First-principles data

crystal  space group  system  functional  remark  result  measured
SnTi7Zn16O32  C2  -  r2SCANh  -  computed band-gap energy (incl. SOC) 3.82 eV; theoretical density 5.52 g/cm^3; decomposition energy ΔEd (compound minus competing phases) 12 meV/atom  -
Co16CdGe7O32  Cm  -  HSE06  -  net spin moment 0.00 μ_B/atom  -
RuTi15Pb16O48  I4mm  -  HSE06  -  computed band-gap energy 2.21 eV  -
Au5Sr  P6/mmm  -  r2SCAN  -  rigidity modulus 26 GPa; E 71 GPa  -
SnIn2Se  I-42d  -  HSE06+D3  -  formation enthalpy -0.22 eV/atom  -
Zn3Ir  I4/mmm  -  r2SCAN  -  rigidity modulus 56 GPa; E 152 GPa  -
V2ScCs3O8(0001)  P-3m1  atoms: as cut  r2SCAN+rVV10  -  depth of the valence band maximum below the vacuum level in semilocal DFT 4.72 eV; semilocal EA 1.18 eV  -
antiperovskite CdNi3N  -  -  LDA  -  theoretical density 9.48 g/cm^3; decomposition energy ΔEd (compound minus competing phases) -120 meV/atom; total DOS at the Fermi energy 0.52 per eV per atom  -
Zr8Ge7TcO32  C2  -  HSE06  -  computed band-gap energy 3.05 eV  -
Cu2FeGeSe4  I-42m  (112) surface  r2SCAN  may be polar  surface energy 0.45 J m⁻²  -
half-Heusler NiMgSb  F-43m  -  r2SCAN+rVV10  -  cell volume per atom 18.1 Å3/atom  -
GaZn2O2N  Cmc2_1  -  derived from HSE06, and from the study of doping limits (r2SCAN, against HSE06's band edges)  -  energy difference between the n-type and p-type doping limits 1.07 eV  -
CrCaO3  Pnma  -  r2SCAN+U, under hydrostatic pressure  -  bulk modulus from hydrostatic compression 194 GPa  -
In2SiTe  I-42d  -  r2SCAN+rVV10  -  K0 48 GPa  -
IrPmSi2(021)  Cmcm  -  r2SCAN  -  electron work function 3.13 eV  -
CoCrP(101)  Pnma  -  r2SCAN  -  surface energy 1.84 J m⁻²  -
TmPdGa  Pnma  -  r2SCAN  -  cell volume per atom 18.8 Å3/atom  -
RuLaSi3  I4mm  -  r2SCAN  -  cell volume per atom 18.1 Å3/atom  -
A-site-ordered perovskite calcium copper ruthenate  -  -  PBEsol  -  K0 247 GPa  -
CuLiTe  F-43m  -  HSE06  -  computed minimum direct energy gap 2.17 eV; computed band-gap energy (incl. SOC) 1.75 eV  -
tetragonal strontium tin oxide  I4/mcm  -  r2SCAN+rVV10  -  net spin moment 0.00 μ_B/atom  -
Co3Nb2Ge(10-11)  P6_3/mmc  no spin  PBEsol  -  surface energy 2.70 J m⁻²  -
Ba2HfTiO6  Fm-3m  -  r2SCAN  -  computed band-gap energy 2.90 eV  BaHf0.5Ti0.5O3 (alloy, amorphous): optical gap = 4.6 eV (film, spectroscopic ellipsometry)
SrTi7Ta8C16  P-1  -  PBEsol  -  formation enthalpy -0.65 eV/atom  -
Al12CuAg11Se12S12  P1  -  HSEsol  -  computed band-gap energy (incl. SOC) 2.56 eV; theoretical density 4.56 g/cm^3; decomposition energy ΔEd (compound minus competing phases) 8 meV/atom  -
ScHfSn  P4/nmm  -  r2SCAN  -  cell volume per atom 23.3 Å3/atom  -
Sr2NiO3F  I4mm  -  r2SCAN  -  cell volume per atom 13.1 Å3/atom  -
Sc7HoLa8O24  P-1  no spin  HSE06  -  cell volume per atom 13.5 Å3/atom  -
La2ZrO5  C2/c  -  r2SCAN  -  theoretical density 6.08 g/cm^3; decomposition energy ΔEd (compound minus competing phases) 45 meV/atom; energy of cohesion 7.18 eV/atom  -
Rh5Fe11(110)  P4/mmm  -  r2SCAN  -  surface energy 2.38 J m⁻²  -
Bi3InTe4  R-3m  -  r2SCAN+rVV10  -  rigidity modulus 13 GPa; E 35 GPa  -
Al6C3N2  R-3m  -  r2SCAN  -  K0 187 GPa  -